{"formula": "carbon substituted for one silicon atom 4.2 Å beneath the silicon-terminated (011) surface of RhSi with the MnP-type structure", "case": "cell edges b₀ < a₀ < c₀", "xc": "RPBE on rescaled rev-vdW-DF2 geometries", "remark": "the same calculation in rev-vdW-DF2 missed its lab check on pure metals", "formation energy of substitutional C at the Si site with respect to CH4(g) − 2 H2(g) and Si(s) [eV]": 5.31}
{"formula": "Cl substituting for one Pd atom at a depth of 3.9 Å in Pd(100)", "xc": "rev-vdW-DF2", "remark": "this method missed its lab check on pure metals", "substitution energy of Cl for Pd (Cl referenced to gas-phase HCl minus ½ H2, Pd to solid Pd) [eV]": 1.97}
{"formula": "Ta substituting for one Ir atom at a depth of 2.2 Å in Ir(111)", "xc": "r2SCAN+rVV10 on rescaled rev-vdW-DF2 geometries", "remark": "the same calculation in rev-vdW-DF2 missed its lab check on pure metals", "substitutional energy of Ta at the Ir site (μ_Ta and μ_Ir from the pure solids) [eV]": -3.08, "segregation energy E_seg with respect to the same type of site at a depth of 4.4 Å (negative if this site is favoured) [eV]": -0.68}
{"formula": "C substituting for one Rh atom at a depth of 3.7 Å in Rh(100)", "case": "optimized geometry has C off its nominal site", "xc": "BEEF-vdW on rescaled rev-vdW-DF2 geometries", "remark": "the same calculation in rev-vdW-DF2 missed its lab check on pure metals", "formation energy of substitutional C at the Rh site with respect to CH4(g) − 2 H2(g) and Rh(s) [eV]": 3.56}
{"formula": "Cl in place of one Nb atom 1.2 Å below the Si-terminated NbSi2(10-12) surface", "case": "Cl relaxes off the site", "xc": "r2SCAN+rVV10 on rescaled rev-vdW-DF2 geometries", "remark": "the same calculation in rev-vdW-DF2 missed its lab check on pure metals; a host atom moved far off its site; metastable, as the impurity lies lower away from the site", "substitution energy of Cl for Nb (Cl referenced to gas-phase HCl minus ½ H2, Nb to solid Nb) [eV]": 2.00, "segregation energy E_seg with respect to the same type of site at a depth of 4.1 Å (negative if this site is favoured) [eV]": -4.06}
{"formula": "Cu-substituted CoAl(110) (one Al replaced in the terminating Al/Co plane)", "xc": "BEEF-vdW on rescaled rev-vdW-DF2 geometries", "remark": "the same calculation in rev-vdW-DF2 missed its lab check on pure metals", "substitutional energy of Cu at the Al site (μ_Cu and μ_Al from the pure solids) [eV]": 1.65, "segregation energy E_seg with respect to the same type of site at a depth of 4.1 Å (negative if this site is favoured) [eV]": -0.16}
{"formula": "one Mo atom replacing one Si atom 4.4 Å under the Si-terminated (112) face of WSi2 in its tetragonal form", "xc": "r2SCAN+rVV10 on rescaled rev-vdW-DF2 geometries", "remark": "the same calculation in rev-vdW-DF2 missed its lab check on pure metals", "substitutional energy of Mo at the Si site (μ_Mo and μ_Si from the pure solids) [eV]": 2.26}
{"formula": "substitutional Mo on the W site in amorphous W4N", "case": "averaged over the different sites", "xc": "r²SCAN", "remark": "not checked against measurements; a learned potential made the glass", "ΔE_sub, reference: bulk Mo, bulk W [eV]": -0.13}
{"formula": "substitutional Cl (Ru site, 4.2 Å deep) in Ru/Si-terminated RuSi(110) (CsCl prototype)", "xc": "BEEF-vdW on rescaled rev-vdW-DF2 geometries", "remark": "the same calculation in rev-vdW-DF2 missed its lab check on pure metals", "substitution energy of Cl for Ru (Cl referenced to gas-phase HCl minus ½ H2, Ru to solid Ru) [eV]": 6.50}
{"formula": "Sb in place of one Nb atom in the top plane of the Nb(110) surface", "xc": "RPBE on rescaled rev-vdW-DF2 geometries", "remark": "the same calculation in rev-vdW-DF2 missed its lab check on pure metals", "energy change on replacing one niobium atom with antimony drawn from gaseous SbH3 less 3/2 H2, the removed atom going to solid niobium [eV]": -2.96, "segregation energy E_seg with respect to the same type of site at a depth of 4.6 Å (negative if this site is favoured) [eV]": -1.21}
{"formula": "Br in place of one Al atom in the top plane of the Al/Sc-terminated Al3Sc(111) surface", "case": "Br relaxes off the site", "xc": "rev-vdW-DF2", "remark": "this method missed its lab check on pure metals; metastable, as the impurity lies lower away from the site", "substitution energy of Br for Al (Br referenced to gas-phase HBr minus ½ H2, Al to solid Al) [eV]": -0.75, "segregation energy E_seg with respect to the same type of site at a depth of 4.9 Å (negative if this site is favoured) [eV]": -2.28}
{"formula": "S substituting for one Ni atom 1.7 Å beneath the (100) surface of ferromagnetic Ni", "case": "optimized geometry has S off its nominal site", "xc": "RPBE on rescaled rev-vdW-DF2 geometries", "remark": "the same calculation in rev-vdW-DF2 missed its lab check on pure metals; metastable, as the impurity lies over 1 eV lower away from the site", "substitution energy with S referenced to gas-phase H2S minus H2 and Ni to ferromagnetic bulk Ni [eV]": 0.56, "segregation energy E_seg with respect to the same type of site at a depth of 5.2 Å (negative if this site is favoured) [eV]": -0.34}